{"compound": "α-AlF3(01-12) with a single AlF3 ad-unit", "system": "ligand transfer F* + Hhfac → hfac* + HF, which hands hfac to the added Al atom (originally bonded to 5 F), periodic surface cell, 1.92 nm² in area", "method": "r2SCAN+rVV10", "remark": "the product has a lower form", "length of the O–Al bond formed in the reaction, in the product geometry [Å]": 1.73}